PBEsol0 run on AgBaNaSe4Sn in C2, no. 5, at a pressure of 1 GPa finished: calculated smallest direct gap = 2.600 eV
WC run on Ga3PAs2 in P3m1 finished: calculated smallest direct gap = 0.664 eV
PBE run on MgO6Sn2Zn in R3, no. 146 finished: calculated smallest direct gap = 2.172 eV
HSE06@PBE run on C3Sn3N8 in P-6, at 10 GPa finished: calculated smallest direct gap = 1.595 eV